First-principles data

Calculations on Cl$_{2}$Ni$_{3}$P$_{2}$(010) surface [C2/m, #12] (4.7-Å-thick slab) with PET-OMat-S (machine-learned potential) yield a surface energy per unit area of 0.41 J/m2.

With MACE-MPA-0 (machine-learned potential), we obtain for AsNbPTa(010) surface [Imm2, #44] (8.5-Å-thick slab) a surface energy per unit area of 2.16 J/m2.

Calculations on the (11-20) surface of PdTeSe [P3m1] (5.9 Å film) with r2SCAN+rVV10 (remark: doubtful: it includes the strain energy of another functional's geometry) yield a surface energy per unit area of 0.81 J/m2.

Calculations on NiPdSi$_{2}$(010) surface [Pmc2$_{1}$, #26] (11.7-Å-thick slab) with PBEsol yield a surface energy per unit area of 2.04 J/m2.

With PBE+U, we obtain for the (100) surface plane of HfTiO$_{4}$ (hafnium titanate) [I$\bar{4}$m2, #119] (3.9-Å-thick slab) (remark: doubtful: it includes the strain energy of another functional's geometry) a surface energy per unit area of 0.77 J/m2.

With LDA, we obtain for GaO$_{3}$Sc(100) surface [C2/m, #12] (12.5-Å-thick slab) (remark: doubtful: it includes the strain energy of another functional's geometry) a surface energy per unit area of 0.79 J/m2.

Calculations on L10 GaMn(110) surface (5.8-Å-thick slab) with AM05 (remark: doubtful: it includes the strain energy of another functional's geometry) yield a surface energy per unit area of 1.88 J/m2.

Calculations on the (0001) surface of rhombohedral Sb [R-3m] (14.7 Å film) with PBE yield a surface energy per unit area of 0.16 J/m2.

With PET-OMat-S (machine-learned potential), we obtain for Fe$_{2}$ScTa(110) surface [Fm$\bar{3}$m, #225] (6.4-Å-thick slab) a surface energy per unit area of 2.15 J/m2.

Calculations on MgO$_{2}$Zn(11$\bar{2}$0) surface [P3m1, #156] (4.9-Å-thick slab) with PBEsol yield a surface energy per unit area of 1.28 J/m2.

Calculations on Co$_{2}$NbS$_{2}$Sb(100) surface [Pmn2$_{1}$, #31] (3.6-Å-thick slab) with PBEsol yield a surface energy per unit area of 0.90 J/m2.

With PW91, we obtain for rock-salt scandium nitride(001) surface (17.9-Å-thick slab) (remark: doubtful: it includes the strain energy of another functional's geometry) a surface energy per unit area of 1.24 J/m2.

Calculations on Pd$_{2}$Pt(001) surface [I4/mmm, #139] (5.9-Å-thick slab) with PBEsol (remark: doubtful: it includes the strain energy of another functional's geometry) yield a surface energy per unit area of 1.94 J/m2.

With PBEsol, we obtain for NbTa(010) surface [Cmmm, #65] (9.3-Å-thick slab) a surface energy per unit area of 2.44 J/m2.

Calculations on rock-salt titanium carbide(110) surface [Fm$\bar{3}$m, #225] (12.3-Å-thick slab) with MEAM (force field) yield a surface energy per unit area of 3.69 J/m2. When TiC (Fm-3m) is measured, the mean surface energy is 1.19 J/m² (polycrystal).

With EAM (force field), we obtain for the (111) surface of L12 Cu3Au [Pm-3m] (6.6 Å film) a surface energy per unit area of 1.32 J/m2.

Calculations on the (11-20) surface of HfTiN2 [P-6m2] (9.1 Å film) with RPBE (remark: doubtful: it includes the strain energy of another functional's geometry) yield a surface energy per unit area of 2.37 J/m2.

With LDA, we obtain for cubic cadmium selenide(110) surface [F$\bar{4}$3m, #216] (10.8-Å-thick slab) a surface energy per unit area of 0.48 J/m2.

Calculations on the (110) surface plane of MgO (magnesium oxide) [F$\bar{4}$3m, #216] (11.4-Å-thick slab) with rigid-ion Morse (force field) yield a surface energy per unit area of 1.28 J/m2. Experiment gives MgO (Fm-3m) a surface energy of 1.2 J/m² (single crystal, solid-vapour).

With SevenNet-0 (machine-learned potential), we obtain for GaIn$_{2}$P$_{3}$(100) surface [Imm2, #44] (4.0-Å-thick slab) a surface energy per unit area of 0.49 J/m2.

With LDA, we obtain for Cu2Sb-type manganese aluminum germanide(100) surface (3.8-Å-thick slab) (remark: doubtful: it includes the strain energy of another functional's geometry) a surface energy per unit area of 1.88 J/m2.

Calculations on the (10-11) surface of hcp Cd [P63/mmc] (11.9 Å film) with LDA (remark: doubtful: it includes the strain energy of another functional's geometry) yield a surface energy per unit area of 0.59 J/m2. As measured, Cd (phase not stated) has a mean surface energy of 0.675 J/m² (563 to 573 K).

With r2SCAN, we obtain for the (001) surface of β-Ga2O3 [C2/m] (5.6 Å film) a surface energy per unit area of 0.93 J/m2.

Calculations on ReSi$_{4}$V(100) surface [C2/m, #12] (7.7-Å-thick slab) with LDA (remark: doubtful: it includes the strain energy of another functional's geometry) yield a surface energy per unit area of 2.65 J/m2.

Calculations on N$_{2}$TaW(11$\bar{2}$0) surface [P$\bar{6}$m2, #187] (5.8-Å-thick slab) with PBE yield a surface energy per unit area of 2.18 J/m2.

With MACE-MPA-0 (machine-learned potential), we obtain for the (10-10) surface of MgAl [R-3m] (6.2 Å film) a surface energy per unit area of 0.73 J/m2.

Calculations on HfNTi(100) surface [Cmmm, #65] (7.0-Å-thick slab) with PBE yield a surface energy per unit area of 2.21 J/m2.

Calculations on C$_{4}$GeSi$_{3}$Sn$_{2}$(11$\bar{2}$0) surface [P3m1, #156] (3.4-Å-thick slab) with PBE yield a surface energy per unit area of 0.83 J/m2.

With r2SCAN, we obtain for AlGa$_{2}$Sb$_{3}$(010) surface [Imm2, #44] (19.5-Å-thick slab) (remark: doubtful: it includes the strain energy of another functional's geometry) a surface energy per unit area of 0.55 J/m2.

With MACE-MPA-0 (machine-learned potential), we obtain for CoCu(11$\bar{2}$0) surface [P$\bar{6}$m2, #187] (3.7-Å-thick slab) a surface energy per unit area of 1.92 J/m2.

With PBEsol, we obtain for MoTa$_{2}$W$_{2}$(010) surface [Cm, #8] (4.5-Å-thick slab) a surface energy per unit area of 3.15 J/m2.

Calculations on CoFeNi(001) surface [P2/m, #10] (18.2-Å-thick slab) with vdW-DF (remark: doubtful: it includes the strain energy of another functional's geometry) yield a surface energy per unit area of 2.40 J/m2.